1. NiFeF6 in C2/c, No. 15: r2SCAN+U average volume per atom 16.2 Å^3/atom